Task: estimate the DFT-LDA result for ordered Mg0.5Zn0.5O (space group I4_1/amd) (remark: doubtful: it includes the strain energy of another functional's geometry).
Answer: formation energy -2.19 eV atom⁻¹